Formula & Space group & Case & Functional & Remark & Result \\
\hline
S/Al(100) with 12.6 S atoms nm⁻² adsorbed on the originally clean surface & - & reaction H2S(g) → S(surface) + H2(g), simulation cell with a 1.27 nm² cross-section parallel to the surface & RPBE//r2SCAN+rVV10 & r2SCAN+rVV10 missed its lab check; a rebuilt layer, which a real surface needn't reach & average ΔE of reaction over the coverage range from zero to the present coverage -1.35 eV \\
amorphous In-Ga oxide (In:Ga = 2:1) & - & O atom (bonded to 3 In at 2.08 to 2.14 Å), defect-free, quenched sample 4 & r2SCAN meta-GGA & such values missed their lab check; a learned potential made the glass & ¹⁷O quadrupole coupling constant (C_Q) 2.26 MHz; electric field gradient asymmetry parameter 0.38 \\
Ta2N & P-31m & dissolved Ga, rich limits set by the pure elements or spontaneous vacancies, ignoring other compounds & optB86b-vdW on r2SCAN geometries & not checked against measurements & equilibrium activation energy for diffusion by the interstitial mechanism, relative to its most stable site (Ta-rich limit) 4.46 eV; equilibrium activation energy for diffusion by the interstitial mechanism, relative to its most stable site (N-rich limit) 6.00 eV \\
aniline adsorbed on bare WC(0001), ending in W & - & molecular adsorbate, areal density 1.14 nm⁻² & r2SCAN+rVV10 & - & shortest bond length between an C atom of the adsorbate and an W atom of the surface 2.21 angstrom; shortest bond length between an N atom of the adsorbate and an W atom of the surface 2.29 angstrom; largest C-C bond length change upon adsorption 0.064 angstrom; largest Δr(C–N) upon adsorption 0.044 angstrom; largest Δr(C–H) upon adsorption 0.010 angstrom \\
amorphous Ta$_{2}$O$_{5}$ surface with an OH density of 4.7 nm⁻² & - & reaction O-Zr(NEtMe)3* + H2O → O-Zr(NEtMe)2(OH)* + HNEtMe (co-reactant's ligand exchange; following O-H* + Zr(NEtMe)4 → O-Zr(NEtMe)3* + HNEtMe; the grafted Zr is bonded to one O and one OH of the surface), cell cross-section 1.27 nm² parallel to the surface & ωB97M-V//r2SCAN+rVV10 & not checked against measurements; one patch of a glass that a learned potential made & adsorption energy before reaction, E(adsorbed) − E(separated) -0.72 eV; energy of the separated products relative to the separated reactants, at the best site found -0.83 eV \\
aqueous cleavage of the Ge-Si bond of GeH2-Si on an edge of a ten-atom cage cut from silicon and capped with H, as on a (100) face, with Si elsewhere (a cluster model of SiGe) by OH⁻ & - & direct reaction in 1 M etchant without forming an adduct, 3 extra explicit solvent waters & r2SCAN-D4/SMD//B3LYP-D4 & this method missed its lab check & ΔG of the reactant complex vs. separated reactants (25 °C) 30.0 kJ mol⁻¹; Gibbs free energy of the intermediate (bond cleaved, new group on the central atom) relative to the separated reactants at 25 °C 85.5 kJ mol⁻¹; TS2 free energy referenced to the free reactants (H-transfer step, T = 25 °C) 98.9 kJ mol⁻¹; G$_{rel}$ of the product complex (25 °C, reference: infinitely separated reactants) 47.3 kJ mol⁻¹ \\
isolated Hf adatom at the A step of stepped Ag(111) (square microfacet) & - & - & DFT (PBEsol) & the same calculation in r2SCAN+rVV10 missed its lab check on metal adatoms; the adatom is metastable, as it's lower once it enters or rearranges the surface & ΔE$_{ads}$ at the bottom of the step, from the free atom (negative for exothermic adsorption) -4.969 eV \\
aluminum–titanium co-doped tetragonal Hf$_{0.5}$Zr$_{0.5}$O$_{2}$ (P42/nmc), on 6.25% and 3.12% of cation sites respectively, with 1.56% of O sites vacant as compensation & - & 0 GPa, Zr$_{15}$Hf$_{14}$Al$_{2}$TiO$_{63}$ quasirandom supercell, single configuration & DFT-LDA & not checked against measurements; the tetragonal cell is distorted, and is tetragonal only on average & theoretical energy gap (counting any defect levels) 3.12 eV \\
t-phase Hf$_{0.5}$Zr$_{0.5}$O$_{2}$ (space group P42/nmc) with 6.25 cation% Mg and 12.5 cation% Ta & - & 0 GPa, Hf$_{13}$Zr$_{13}$Ta$_{4}$Mg$_{2}$O$_{64}$ quasirandom supercell, single configuration & r2SCAN+rVV10 & the tetragonal cell is distorted, and is tetragonal only on average & mean q$_{B}$(Ta) 3.04 e; mean q$_{B}$(Hf) 2.73 e; mean q$_{B}$(Zr) 2.70 e; mean q$_{B}$(Mg) 1.77 e; mean q$_{B}$(O) -1.35 e \\
pristine Cu(111) & - & C atom (in C2H6N; bonded to 3 H and N; one of 2 alike) of reacted Sn(NMe2)4 (split into C6H18N3Sn (on Cu) and C2H6N (on Cu)), areal coverage of 0.67 per square nanometer & r2SCAN ΔSCF on r2SCAN+rVV10 geometries & not checked against measurements; other products may be lower & Fermi-referenced carbon 1s binding energy plus the adsorbate-free surface's work function, minus the 1s binding energy of carbon bonded to 3 H and N in gaseous Sn(NMe2)4 -1.16 eV; C 1s initial-state CLS (vs. C bonded to 3 H and N in gas-phase TDMASn, adsorbate-free surface work function added) 1.14 eV; final-state (screening) part of the C 1s shift (relative to C bonded to 3 H and N in gaseous Sn(NMe2)4, after adding the adsorbate-free surface's work function) -2.30 eV \\
amorphous InGaZnO_x (In/Ga/Zn molar ratio 3/2/1) & - & Ga atom (bonded to 4 O; 3.81 Å from the defect) at interstitial H (charge -1; as H on metal; nearest metals Zn at 1.7 Å, Zn at 1.8 Å, Ga at 3.1 Å, Zn at 3.1 Å and Ga at 3.2 Å) & r2SCAN meta-GGA & such values missed their lab check; a learned potential made the glass; usually not the lowest form at this charge; the sign means little, as η is near 1 & ⁷¹Ga quadrupolar coupling constant C_Q 10.9 MHz; electric field gradient asymmetry parameter 0.99 \\
pristine Pt(111) & - & ordered monolayer of the phosphonic acid C6H2F5O3P (R-PO(OH)2 → RPO3H* + ½ H2, R = pentafluorophenyl) & r2SCAN+rVV10 on rev-vdW-DF2 geometries & not checked against measurements; a small difference, which magnifies errors; at one density or more, includes a rearrangement of the surface & energy change per molecule added on taking the packing density from 3.00 to 3.75 per nm² (negative if energy is released) -2.4 eV; energy change per molecule added on taking the packing density from 3.75 to 4.28 per nm² (negative if energy is released) -1.1 eV \\
ZrSi$_{2}$ & Cmcm, No. 63 & unsupported Ø 0.83 nm nanowire with [100] axial orientation, made, modeled as a periodic Zr$_{4}$Si$_{8}$ cell of 12 atoms & RPBE on rescaled r2SCAN geometries & partly reconstructed from the ideal cut & electronic density of states at the Fermi energy, N(E$_{F}$) 0.297 states/(eV atom) \\
bare β-Ga2O3(010) & - & ligand transfer O* + TiF4 → O-TiF3* + F*, which hands F to a top Ga atom (originally bonded to 3 O), 1.37 nm² cell & rev-vdW-DF2//r2SCAN+rVV10 & not checked against measurements; the surface is metastable, as it has a lower form & E$_{ads}$ of the reactant prior to reaction (more negative = stronger binding) -2.46 eV; E(product) − E(separated reactants) -2.53 eV \\
Ir(acac)(CO)$_{2}$(a) → Ir(CH$_{3}$C(O)CC(CH$_{3}$)O)(CO)$_{2}$(a) + H(a) over Ir(211) with 7.7 nm⁻² of preadsorbed CO & - & 1.82 nm² cell, acac: acetylacetonate & harmonic transition-state theory on rev-vdW-DF2 & this method missed its lab check on clean surfaces' barriers; an adsorbed state may be short-lived; it may split as it lands; the barrier may be far too high, as the path may not begin at the reactant's lowest pose; may be too fast, as any rise to the separated fragments isn't counted & log10 of the forward rate constant in s⁻¹ at 200 °C 6.4; log10 of the forward rate constant in s⁻¹ at 300 °C 7.6; log10 of the forward rate constant in s⁻¹ at 400 °C 8.4 \\
polar orthorhombic (Pca21) Hf0.25Zr0.75O2 with Mg on 6.25% of the cation sites and compensating vacancies on 3.12% of the O sites & - & stress-free, one quasi-random Zr23Hf7Mg2O62 cell, single domain, axis 1 the long one and 3 along the polarization as counted from fluorite & r2SCAN+rVV10 & - & piezoelectric tensor component e33 at fixed internal coordinates 0.54 C/m²; ionic contribution to the piezoelectric coefficient e33 -1.31 C/m²; clamped-ion elastic constant C33 431 GPa \\
V_Si–H complex near the interface of HfSiO$_{4}$ on Si(001) & - & distance from interface 1 3.1 Å, within Si, upper (001) face adjoining HfSiO$_{4}$ & HISS & one site in one model; shallow levels aren't counted; includes a wider rearrangement of the stack; its depth differs with its charge & charge state of lowest formation energy with E$_{F}$ at the silicon valence band edge 1 e; stable charge q with the Fermi energy at the bottom of the Si conduction band -1 e \\
Si(100)-(2×1) with one OH and one H coadsorbed on each dimer in a non-alternating arrangement along the row & - & Si atom (in Cl4Si2; bonded to Cl and Si, and to 2 O of the surface) of the adsorbed product of the step O-H* + O-Si(SiCl3)Cl2* → (O)2Si(SiCl3)Cl* + HCl (earlier: Si2Cl6 binds at O-H and loses Cl as HCl; SiCl3 = trichlorosilyl), areal coverage of 0.85 per square nanometer & PBEsol ΔSCF on r2SCAN+rVV10 geometries & not checked against measurements; the surface is metastable, as it has a lower form; the product may have lower forms & chemical shift ΔE$_{b}$ of the silicon 2p3/2 binding energy relative to silicon bonded to 3 chlorine atoms and to silicon in Si$_{2}$Cl$_{6}$ vapour -2.40 eV \\
amorphous InGaZnO_x (In/Ga/Zn molar ratio 3/1/2) & - & Zn atom (bonded to 4 O and 1 H; to 4 O without the defect; 1.79 Å from the defect) at interstitial H (charge -1; as H on metal; nearest metals Zn at 1.6 Å, Zn at 1.8 Å, Zn at 3.0 Å, Zn at 3.6 Å and Ga at 3.7 Å) & r2SCAN meta-GGA & such values missed their lab check; a learned potential made the glass; usually not the lowest form at this charge; includes a lasting rearrangement of the glass & zinc-67 quadrupolar coupling C_Q -23.4 MHz; electric field gradient asymmetry parameter 0.65 \\
Al$_{3}$O$_{3}$N in non-crystalline form & - & reaction Al-O + H2 → Al-H + H-O of one molecule with one Al-O bond, at one 1.78 Å bond picked for a low product, with the attacked Al bonded to 4 O and 1 N, and the leaving O to 3 Al at angles of 131° and 134° to the bond & rev-vdW-DF2 on r2SCAN+rVV10 geometries & barely checked against measurements; a learned potential made the glass; other bonds change too; probably about 0.2 eV too low, to judge by coupled cluster on molecules; the search is unsure in glasses with a metal; the attacked bond doesn't fully break & transition state energy E$_{TS}$ (referenced to the free gas and pristine glass) 1.89 eV; E$_{act}$ with respect to the molecule's most favorable state next to the bond 1.10 eV \\
the reaction Rh(acac)(CO)2* → Rh(acac)(CO)* + CO* on Rh(111) precovered with 11.4 Al per nm² & - & 1.57 nm² cell, acac: acetylacetonate & RPBE//rev-vdW-DF2 & the layer has a lower arrangement that the search missed; the surface itself rearranges; the search may have missed a lower arrangement of the layer & TS energy vs. gas-phase reactant -1.48 eV \\
amorphous InGaZnO_x (In/Ga/Zn molar ratio 4/1/1) & - & O atom (bonded to 2 In and 1 Ga; 3.13 Å from the defect) at an O vacancy (charge 0; the missing O was bonded to 2 In, 1 Ga and 1 Zn; nearest metals Zn at 1.7 Å, Ga at 1.7 Å, In at 2.4 Å, In at 2.4 Å and Ga at 3.3 Å) & r2SCAN meta-GGA & not checked against measurements; a learned potential made the glass; with the core hole its sign may differ & O 1s binding energy shift in the initial-state approximation, relative to the O mean in the pristine film 0.28 eV; initial-state O 1s core-level binding energy shift relative to the same atom in the defect-free structure 0.16 eV \\
Mo substituting for Al at the (211) twin boundary in θ-CuAl2 & - & one solute atom per 0.74 nm² & DFT (PBEsol) & not checked against measurements & Rice-Wang change in cleavage work per impurity atom (negative when embrittling), impurity left in place on cleavage 1.64 eV \\
hydroxylated monoclinic HfO2(001), with 7.6 bridging OH per nm² & - & band of the bend of OH bonded to two Hf (the 3rd highest in wavenumber of 5 such; one mode per cell) at the reacting site after the step O-H* + (O)2HfCl2* → (O)3HfCl* + HCl (earlier: HfCl4 binds at O-H and loses Cl as HCl, then the grafted group loses Cl as HCl to another O-H; one surface proton had also moved), 1.1 nm² cell & DFT (PBEsol) & not checked against measurements; the product may have lower forms & surface-normal component of the infrared intensity per cell 1.6 km/mol \\
pristine wurtzite ZnO(10-10) & - & surface Zn atom (bonded to 3 O, and to N of the adsorbate; 0.1 Å above the adsorbate-free surface's top heavy atom; one of 2 alike) beside the adsorbed product of the step ZrCp(NMe2)3 → Zr(C5H5)(NMe2)2* + NMe2*, areal coverage of 0.75 per square nanometer & r2SCAN on r2SCAN+rVV10 geometries & the product may have lower forms & Bader atomic charge q(Zn) in the electronic ground state 1.23 e; Bader charge on Zn in the core-hole state, including the charge of the hole 1.78 e \\
amorphous InGaZnO_x (In/Ga/Zn molar ratio 1/3/6) & - & O atom (bonded to 1 In and 3 Zn; 3.65 Å from the defect) at an O vacancy with one H 2.3 Å away (charge -1; as H on metal; the missing O was bonded to 1 Ga and 3 Zn; the metals nearest to the vacant site are Ga at 1.5 Å, Zn at 1.7 Å, Zn at 1.7 Å, Zn at 2.6 Å and In at 3.4 Å) & LAK on r2SCAN geometries & such values missed their lab check; a learned potential made the glass; metals trap two of the electrons, and in HSE06 such forms are almost never as stable as charge +1 & ¹⁷O quadrupole coupling constant (C_Q) -2.21 MHz \\
product-side complex on the gas-phase ligand-exchange pathway from MoCl$_{4}$ + Al(C$_{2}$H$_{5}$)$_{3}$ to Mo(C$_{2}$H$_{5}$)Cl$_{3}$ + Al(C$_{2}$H$_{5}$)$_{2}$Cl & - & spin triplet & ωB97X-D3(BJ) & - & Mayer bond order of the additional Cl–Al bond between the two reactants 0.55; total Hirshfeld charge of the reactant 1 fragment -0.08 e; N$_{α}$ − N$_{β}$ on the first reactant fragment 1.96 \\
Pt on Si's site near the interface of SiO2 on Si(001) (model 3) & - & d$_{int}$ = 3.4 Å (in Si, from interface #1) & TASK & one site in one model & trap energy E$_{T}$ − E$_{V}$ for the 0/-1 transition, referenced to the Si valence band 0.66 eV \\
TiSi2 & Cmcm & randomly placed interstitial O atoms, 12.1 per 100 lattice sites, begun on the site that a later DFT search found & DFT (PBEsol) & - & RMS atomic displacement from lattice sites 0.23 angstrom; largest principal strain against the equal-volume perfect lattice in any cell, good to 2 points 2.9 %; mean number of silicon neighbours around an interstitial 2; mean number of titanium neighbours around an interstitial 1.7 \\
Ga vacancy near the interface between HfO$_{2}$ and GaN(0001) & - & depth 3.5 Å in GaN, interface 1, Ga-polar (0001) surface of GaN facing HfO$_{2}$, 4 N first neighbours, Fermi level at GaN VBM, relative to α-Ga & HSE06 hybrid DFT & one site in one model; a broken-symmetry spin state; a hybrid's energy for a metal is a doubtful reference; not checked against measurements & ΔH$_{f}$ (q = 0) 7.47 eV \\
one H dopant at a first-layer Pd lattice site of the Pd(111) slab & - & H displaced to one side of the vacant site, energy includes forming the vacancy & r2SCAN+rVV10 on rescaled rev-vdW-DF2 geometries & the same calculation in rev-vdW-DF2 missed its lab check on pure metals & energy to substitute H for Pd, with H from ½ H$_{2}$(g) and Pd returned to Pd(s) 0.44 eV; energy of segregation from the corresponding site 4.5 Å deep to this site (negative if favorable) -0.46 eV \\
PtSe$_{2}$/Ga$_{2}$Se$_{3}$ heterobilayer with polar α-In$_{2}$Se$_{3}$-type Ga$_{2}$Se$_{3}$ & - & 1×1 polar layer strained to the 1×1 PtSe$_{2}$ lattice, with its polarization and tetrahedrally coordinated side toward the overlayer & rev-vdW-DF2 & not checked against measurements; sensitive to the choice of valence shells & layer-layer binding energy 18.10 meV/Å²; interlayer gap Δz between the interfacial atomic planes 3.020 angstrom \\